compound & theory & result \\
\hline
O (CN = 4) neighboring Ti and Mg (Y2O3 host, Δμ(O) = −4 eV) & r2SCAN (Freysoldt) & optical trap energy of the first electron 1.97 eV \\
threefold vacancy beside Sr in HfO2 at Δμ(O) = −3.9 eV & HSE06 & optical trap energy of the first electron 2.75 eV; correlation energy U of the defect center 0.938 eV; E_binding 1.79 eV \\